At the r2SCAN+rVV10 level, a single Co adatom on bare α-quartz SiO2(0001), closed by siloxane bridges shows a d(ad–O), shortest, most stable site of 2.18 Å, a height above the topmost atom of the clean surface at the most stable adsorption site of 2.12 Å, a Bader charge at the lowest-energy site of 0.05 e and a size of the adatom's Hirshfeld spin moment at its lowest-energy binding site of 2.90 Bohr magnetons.
At the r2SCAN+rVV10 level, a single Ru adatom on TiN(111) with 1 ML of O occupying the sites of the next N layer (remark: an idealized termination) shows an adatom–O bond length (shortest) at the lowest-barrier diffusion transition state of 2.10 Å, a perpendicular height at the transition state for the most favourable hop, referenced to the clean surface's highest atom of 1.36 Å, a Bader charge at the transition state for the most favourable hop of 0.66 e and a magnitude of the adatom's Hirshfeld spin moment at the transition state of the lowest-barrier hop of 2.06 Bohr magnetons.
At the r2SCAN+rVV10 level, a lone Co ad-atom directly on MgO(100), with no layer in between shows a d(ad–O), shortest, most stable site of 1.90 Å, a height above the topmost atom of the clean surface at the most stable adsorption site of 1.99 Å, a Bader charge at the lowest-energy site of -0.11 e and a size of the adatom's Hirshfeld spin moment at its lowest-energy binding site of 2.82 Bohr magnetons.
According to r2SCAN+rVV10, a lone Cu adatom on otherwise adsorbate-free α-Al$_2$O$_3$(0001) has an adatom–O bond length (shortest) at the lowest-barrier diffusion transition state of 2.13 Å, a perpendicular height at the transition state for the most favourable hop, referenced to the clean surface's highest atom of 1.64 Å, a Bader charge at the transition state for the most favourable hop of 0.02 e and a magnitude of the adatom's Hirshfeld spin moment at the transition state of the lowest-barrier hop of 0.61 Bohr magnetons.
At the r2SCAN+rVV10 level, Cu/m-HfO$_2$($\bar{1}$11) (single adatom, clean surface) shows a d(ad–O), shortest, most stable site of 1.89 Å, a height above the topmost atom of the clean surface at the most stable adsorption site of 0.85 Å, a Bader charge at the lowest-energy site of 0.09 e and a size of the adatom's Hirshfeld spin moment at its lowest-energy binding site of 0.59 Bohr magnetons.
According to GGA-PBEsol, a lone Rh adatom on Rh(111) precovered with 0.25 ML of O (remark: the added element's arrangement is assumed) has an adatom–O bond length (shortest) at the lowest-barrier diffusion transition state of 1.85 Å, a perpendicular height at the transition state for the most favourable hop, referenced to the clean surface's highest atom of 0.70 Å, a Bader charge at the transition state for the most favourable hop of 0.39 e and a magnitude of the adatom's Hirshfeld spin moment at the transition state of the lowest-barrier hop of 0.00 Bohr magnetons.
According to r2SCAN+rVV10, a single ruthenium adatom on the (111) surface of copper with quarter-monolayer oxygen coverage (remark: the added element's arrangement is assumed) has an adatom–O bond length (shortest) at the lowest-barrier diffusion transition state of 1.84 Å, a perpendicular height at the transition state for the most favourable hop, referenced to the clean surface's highest atom of 0.81 Å, a Bader charge at the transition state for the most favourable hop of 0.50 e and a magnitude of the adatom's Hirshfeld spin moment at the transition state of the lowest-barrier hop of 2.16 Bohr magnetons.
At the r2SCAN+rVV10 level, a lone Ru adatom on Ru(0001) precovered with 0.25 ML of O (remark: the slab's magnetism may be an artefact; the added element's arrangement is assumed) shows an adatom–O bond length (shortest) at the lowest-barrier diffusion transition state of 2.07 Å, a perpendicular height at the transition state for the most favourable hop, referenced to the clean surface's highest atom of 0.75 Å, a Bader charge at the transition state for the most favourable hop of 0.36 e and a magnitude of the adatom's Hirshfeld spin moment at the transition state of the lowest-barrier hop of 2.10 Bohr magnetons.